First-principles data

La2Ti4O11 (P21) by HSEsol => theoretical band gap 3.93 eV
K1 O3 Te1 (I4) by HSE06 => theoretical band gap 1.68 eV